Within derived from perturbation theory for the dielectric response (r2SCAN), V2Mo2O11 (space group Imm2, No. 44) is found to have a Δn (in-plane) of 0.314.